| formula | symmetry | case | functional | remark | top zone-centre optical mode [1/cm] |
|---|---|---|---|---|---|
| rhombohedral TlAsSe2 | R3m | on the lattice of TlAsTe2 | DFT-LDA | without LO-TO splitting | 184 |
| HgAlSI | P3m1 | - | BEEF-vdW | without LO-TO splitting | 442 |
| In<sub>2</sub>C | P6<sub>3</sub>/mmc, hexagonal | - | GGA-PBEsol | without LO-TO splitting | 444 |
| TaIrRhZn | I-4m2, tetragonal | - | DFT-LDA | without LO-TO splitting | 206 |
| Ag3AuSe2 | R32 | +2% uniaxial strain along [11-20] | PET-MAD-S 1.6 (machine-learned potential) | without LO-TO splitting | 201 |
| Hf<sub>2</sub>CO | P4/nmm, tetragonal | - | SevenNet-0 (machine-learned potential) | without LO-TO splitting | 658 |
| Ba<sub>2</sub>IrCu | R3m, rhombohedral | (0001)-plane biaxial strain: -0.75% | GGA-PBEsol | without LO-TO splitting | 205 |
| VNb<sub>2</sub> | I4/mmm, tetragonal | in the unit cell of VMo<sub>2</sub> | HISS | without LO-TO splitting | 254 |